DFT results

formula  space group  system  theory  remark  result
LaCoC2  Cc  electrons  HSE06 + SOC  -  Seebeck coefficient at 600 K (doping 1e+18 per cm³) -72 μV/K; Seebeck coefficient at 600 K (doping 1e+19 per cm³) -187 μV/K; Seebeck coefficient at 600 K (doping 1e+20 per cm³) -235 μV/K; Seebeck coefficient at 600 K (doping 1e+21 per cm³) -100 μV/K
BPSi$_2$  I-42d  free carriers (electrons)  r2SCAN + SOC  The undoped crystal's own electrons and holes change the coefficient by 10 μV/K or more up to 10¹⁸ per cm³ at 600 K and up to 10¹⁹ at 900 K, and the second set's often at heavier doping and lower temperature too. Those values hang on the gap, and on giving electrons and holes the same relaxation time. r2SCAN usually makes a gap too narrow. HSE06 gives these bands a gap of 0.93 eV  Seebeck coefficient at 600 K (doping 1e+18 per cm³) -468 μV/K; Seebeck coefficient at 600 K (doping 1e+19 per cm³) -358 μV/K; Seebeck coefficient at 600 K (doping 1e+20 per cm³) -178 μV/K; Seebeck coefficient at 600 K (doping 1e+21 per cm³) -54 μV/K
AlB$_3$O$_7$Sr  Cmme  p-type conduction  r2SCAN + SOC  -  Seebeck coefficient at 600 K (doping 1e+18 per cm³) 778 μV/K; Seebeck coefficient at 600 K (doping 1e+19 per cm³) 580 μV/K; Seebeck coefficient at 600 K (doping 1e+20 per cm³) 383 μV/K; Seebeck coefficient at 600 K (doping 1e+21 per cm³) 199 μV/K
TlInS2-III  P63/mmc  electrons  HSE06 + SOC  -  Seebeck coefficient at 600 K (doping 1e+18 per cm³) -499 μV/K; Seebeck coefficient at 600 K (doping 1e+19 per cm³) -303 μV/K; Seebeck coefficient at 600 K (doping 1e+20 per cm³) -127 μV/K
Al$_3$CuP$_2$Se$_2$  P-4m2  free carriers (electrons)  HSE06 + SOC  -  Seebeck coefficient at 600 K (doping 1e+18 per cm³) -558 μV/K; Seebeck coefficient at 600 K (doping 1e+19 per cm³) -361 μV/K; Seebeck coefficient at 600 K (doping 1e+20 per cm³) -178 μV/K; Seebeck coefficient at 600 K (doping 1e+21 per cm³) -55 μV/K
Nd2O2S  P-3m1  holes  r2SCAN + SOC  -  Seebeck coefficient at 600 K (doping 1e+18 per cm³) 679 μV/K; Seebeck coefficient at 600 K (doping 1e+19 per cm³) 481 μV/K; Seebeck coefficient at 600 K (doping 1e+20 per cm³) 289 μV/K; Seebeck coefficient at 600 K (doping 1e+21 per cm³) 122 μV/K
Mg$_2$PtSi  P6$_3$/mmc  free carriers (electrons)  r2SCAN + SOC  The undoped crystal's own electrons and holes change the coefficient by 10 μV/K or more up to 10²¹ per cm³ at 300 K, up to 10²¹ at 600 K and up to 10²¹ at 900 K, and the second set's often at heavier doping and lower temperature too. Those values, of which some even have their sign reversed, hang on the overlap, and on giving electrons and holes the same relaxation time. HSE06 gives these bands no gap  Seebeck coefficient at 600 K (doping 1e+18 per cm³) 2 μV/K; Seebeck coefficient at 600 K (doping 1e+19 per cm³) 2 μV/K; Seebeck coefficient at 600 K (doping 1e+20 per cm³) 2 μV/K; Seebeck coefficient at 600 K (doping 1e+21 per cm³) 0 μV/K
B2 BaTe  -  free carriers (electrons)  HSE06 + SOC  -  Seebeck coefficient at 600 K (doping 1e+18 per cm³) -543 μV/K; Seebeck coefficient at 600 K (doping 1e+19 per cm³) -346 μV/K; Seebeck coefficient at 600 K (doping 1e+20 per cm³) -167 μV/K; Seebeck coefficient at 600 K (doping 1e+21 per cm³) -69 μV/K
Na3TaF8  C2/c  electrons  HSE06 + SOC  The electrons are so heavy that they may hop rather than move in bands, which the calculation assumes  Seebeck coefficient at 600 K (doping 1e+18 per cm³) -796 μV/K; Seebeck coefficient at 600 K (doping 1e+19 per cm³) -597 μV/K; Seebeck coefficient at 600 K (doping 1e+20 per cm³) -399 μV/K; Seebeck coefficient at 600 K (doping 1e+21 per cm³) -197 μV/K
BaHgSn  P6$_3$/mmc  p-type conduction  r2SCAN + SOC  The undoped crystal's own electrons and holes change the coefficient by 10 μV/K or more up to 10²⁰ per cm³ at 300 K, up to 10²⁰ at 600 K and up to 10²⁰ at 900 K, and the second set's often at heavier doping and lower temperature too. Those values, of which some even have their sign reversed, hang on the overlap, and on giving electrons and holes the same relaxation time. r2SCAN can close a real gap. HSE06 gives these bands no gap  Seebeck coefficient at 600 K (doping 1e+18 per cm³) -19 μV/K; Seebeck coefficient at 600 K (doping 1e+19 per cm³) -17 μV/K; Seebeck coefficient at 600 K (doping 1e+20 per cm³) 1 μV/K; Seebeck coefficient at 600 K (doping 1e+21 per cm³) 44 μV/K
Ca2MgBiN  P4/mmm  electrons  r2SCAN + SOC  The undoped crystal's own electrons and holes change the coefficient by 10 μV/K or more up to 10¹⁹ per cm³ at 300 K, up to 10¹⁹ at 600 K and up to 10²⁰ at 900 K, and the second set's often at heavier doping and lower temperature too. Those values, of which some even have their sign reversed, hang on the overlap, and on giving electrons and holes the same relaxation time. r2SCAN can close a real gap. HSE06 gives these bands no gap  Seebeck coefficient at 600 K (doping 1e+18 per cm³) 9 μV/K; Seebeck coefficient at 600 K (doping 1e+19 per cm³) -3 μV/K; Seebeck coefficient at 600 K (doping 1e+20 per cm³) -64 μV/K
CaGa$_2$O$_4$  Ama2  free carriers (electrons)  r2SCAN + SOC  -  Seebeck coefficient at 600 K (doping 1e+18 per cm³) -460 μV/K; Seebeck coefficient at 600 K (doping 1e+19 per cm³) -266 μV/K; Seebeck coefficient at 600 K (doping 1e+20 per cm³) -101 μV/K
AuF  P2$_1$/m  free carriers (electrons)  r2SCAN + SOC  The undoped crystal's own electrons and holes change the coefficient by 10 μV/K or more up to 10²⁰ per cm³ at 300 K, up to 10²¹ at 600 K and up to 10²¹ at 900 K, and the second set's often at heavier doping and lower temperature too. Those values, of which some even have their sign reversed, hang on the overlap, and on giving electrons and holes the same relaxation time. r2SCAN can close a real gap. HSE06 gives these bands a gap of 0.23 eV  Seebeck coefficient at 600 K (doping 1e+18 per cm³) 15 μV/K; Seebeck coefficient at 600 K (doping 1e+19 per cm³) 13 μV/K; Seebeck coefficient at 600 K (doping 1e+20 per cm³) -10 μV/K; Seebeck coefficient at 600 K (doping 1e+21 per cm³) -98 μV/K
Ge$_2$N$_3$Na  Cmc2$_1$  p-type conduction  r2SCAN + SOC  -  Seebeck coefficient at 600 K (doping 1e+18 per cm³) 813 μV/K; Seebeck coefficient at 600 K (doping 1e+19 per cm³) 614 μV/K; Seebeck coefficient at 600 K (doping 1e+20 per cm³) 416 μV/K; Seebeck coefficient at 600 K (doping 1e+21 per cm³) 220 μV/K
As$_2$HfO$_8$Sr  C2/m  free carriers (electrons)  r2SCAN + SOC  -  Seebeck coefficient at 600 K (doping 1e+18 per cm³) -642 μV/K; Seebeck coefficient at 600 K (doping 1e+19 per cm³) -444 μV/K; Seebeck coefficient at 600 K (doping 1e+20 per cm³) -249 μV/K; Seebeck coefficient at 600 K (doping 1e+21 per cm³) -75 μV/K
MoN$_2$Zn  P6$_3$/mmc  free carriers (electrons)  HSE06 + SOC  -  Seebeck coefficient at 600 K (doping 1e+18 per cm³) -654 μV/K; Seebeck coefficient at 600 K (doping 1e+19 per cm³) -456 μV/K; Seebeck coefficient at 600 K (doping 1e+20 per cm³) -262 μV/K; Seebeck coefficient at 600 K (doping 1e+21 per cm³) -103 μV/K